AlO₃Sr (Pm3̄m, #221) was studied in r²SCAN, where its volume equals 11 Å³/atom.
Within r2SCAN+U, Nd₃Ni₂O₁₄Sb₃ (C2, #5) is found to have a density of 6.73 g/cm³ and an energy above competing phases of -2 meV/atom.